Formula, Space group, Functional, Total magnetic moment per atom [μB per atom]
lutetium platinum boride (Lu2Pt6B), Fm-3m, r2SCAN meta-GGA, 0.00
potassium scandium fluoride (KScF4), Amm2, r2SCAN meta-GGA, 0.00